{"formula": "H2 adsorbed on GaN(0001), with OH on three in four of the top Ga atoms and H2O on the rest", "case": "coverage 0.95 per nm², intact", "xc": "r2SCAN+rVV10", "remark": "the slab has an unscreened polarization field; the surface is metastable, as it has a lower form", "shortest adsorbate-surface H···H contact (non-bonded) [Å]": 2.20, "largest H-H bond length change, adsorbed minus free molecule [Å]": 0.005}
{"formula": "bare SnO₂(110) in the rutile structure", "case": "ordered monolayer of the carboxylic acid C5H10O2 (R-COOH → RCOO* + H*, R = butyl, H* on a surface anion), 3.11 molecules per nm², 2 per cell", "xc": "r2SCAN+rVV10 on rev-vdW-DF2 geometries", "remark": "not checked against measurements; sensitive to the slab's thickness", "reaction energy per molecule relative to the uncoated surface and gas-phase molecules (negative = favorable) [eV]": -2.96}
{"formula": "Zn₂SnO₄ (P₄₁₂₂) containing 7.7×10²⁰ cm⁻³ substitutional Zr on Zn sites (3.12% site fraction)", "case": "periodic array of neutral dopants, site beside 6 O, at the undoped r2SCAN lattice, site symmetry 2, no spin-orbit coupling", "xc": "LAK on r2SCAN geometries", "remark": "not checked against measurements; another form is close in energy, and other methods may prefer it", "rigid-band Fermi level above the CBM of the pristine host at the same electron density [eV]": 1.361, "Fermi-level density of states N(E_F) for the same number of electrons in rigid host bands [per eV per cm³]": 2.2e+21}
{"formula": "near-interfacial H_i defect in the Al₂O₃-on-4H-SiC(0001) structure", "case": "2.4 Å into the amorphous Al2O3 from interface 2, the C face, (000-1), of 4H-SiC against Al2O3, bonded to 1 O at charge +1, bonded to 2 Al at charge -1", "xc": "hybrid DFT (HSE06)", "remark": "one site in one model; its depth differs with its charge; this method missed its lab check", "(+1/-1) charge transition level above the VBM of 4H-SiC [eV]": 1.79, "E_CBM − ε(+1/-1) in 4H-SiC [eV]": 1.35, "thermodynamic charge-state transition energy (+1/-1) measured from the valence band top of amorphous Al₂O₃ [eV]": 4.01, "trap depth below the conduction band of amorphous Al₂O₃, +1/-1 transition [eV]": 1.43}
{"formula": "reaction Cu(P(CH3)3)(acac)* → Cu(acac)* + P(CH3)3* on Al/Cu-terminated θ-CuAl2(101)", "case": "acac: acetylacetonate", "xc": "rev-vdW-DF2", "remark": "this method puts whole depositions too far uphill", "reaction energy E_rxn, non-interacting separate adsorbates [eV]": -0.62}
{"formula": "post-reaction complex of the gas-phase protolysis TaH₂(CH₃O)₃ + H₂ → TaH₃(CH₃O)₂ + CH₃OH", "case": "singlet", "xc": "PW6B95-D3(BJ)//ωB97X-D3(BJ)", "remark": "not checked against measurements", "enthalpy change from the free reactants at 298 K [kJ mol⁻¹]": 82.9}
{"formula": "elementary step ZrCl₄* → ZrCl₃* + Cl* on D0₂₃-type ZrAl₃(110) with Al termination", "xc": "harmonic transition-state theory on optB88-vdW//rev-vdW-DF2", "remark": "the same calculation in rev-vdW-DF2 missed its lab check on barriers", "log10 of the rate constant of the forward reaction in s⁻¹ at 200 °C": 3.4, "log10 of the rate constant of the forward reaction in s⁻¹ at 300 °C": 5.1, "log10 of the rate constant of the forward reaction in s⁻¹ at 400 °C": 6.4, "log10 of the reverse rate constant in s⁻¹ at 300 °C, per site at unit coverages": 8.7, "log10 of the fraction of gas-phase collisions with the surface that lead to reaction at 300 °C": 0.0}
{"formula": "wurtzite AlN", "sg": "P63mc", "case": "Ir on Al's site, charge 0, spin 1, about C3v symmetry, nucleus: Ir with 4 N at 2.06 to 2.07 Å, part of the defect and with the most spin", "xc": "DD-PBE0 on HSE06 geometries", "atomic spin population (Voronoi partitioning) [electrons]": 1.224}
{"formula": "reaction of WH₃F₃ with H₂ to form WH₄F₂ and HF in the gas phase", "xc": "PW6B95-D3(BJ)//ωB97X-D3(BJ)", "remark": "the same calculation in ωB97M-V missed its lab check on activation energies", "enthalpy of activation at 298 K (singlet pathway, from separated reactants) [kJ mol⁻¹]": 117.6}
{"formula": "an O vacancy in amorphous In-Ga-Mg oxide (In:Ga:Mg = 1:1:1)", "xc": "DFT (r2SCAN)", "remark": "a learned potential made the glass; not checked against measurements; the RPA puts such levels lower in energy; at some sites another trap is over 1 eV lower", "spread (1σ) of the +2/0 defect transition level over sites [eV]": 0.31, "σ of ε(+2/0) over sites, after any downhill hop at each charge [eV]": 0.26, "standard deviation among sites of the +2/0 charge transition level, both charge states confined to one site [eV]": 0.38}
{"formula": "monoclinic HfO₂", "case": "Zr_Hf-Ca_Hf, charge -1, spin 1/2, about C1 symmetry", "xc": "PBEsol on HSE06 geometries", "remark": "this charge is never the stable one", "integrated spin density summed over all Ca sites [electrons]": 0.01, "integrated spin density summed over all Hf sites [electrons]": -0.01, "integrated spin density summed over all O sites [electrons]": 1.00, "integrated spin density summed over all Zr sites [electrons]": 0.00}
{"formula": "amorphous phase of In-Ga-Zn-O with 5:1:6 cation stoichiometry", "case": "In atom (bonded to 5 O at 2.09 to 2.20 Å), defect-free, quenched sample 6", "xc": "HSE06 on r2SCAN geometries", "remark": "such values missed their lab check, which had only other elements; a learned potential made the glass", "C_Q(¹¹⁵In) [MHz]": -132}